Compound, Symmetry, System, Theory, Remark, (5+/4+) thermodynamic transition level above the valence band edge [eV], (5+/4+) thermodynamic transition level below the conduction band edge [eV]
alpha-Al2O3, #167, "molybdenum at an interstitial site, net magnetization 1 μB (q = +5), 2 μB (q = +4)", DD-r²SCAN, the same atoms are lower as another defect; an unsure charge correction, 1.26, 8.89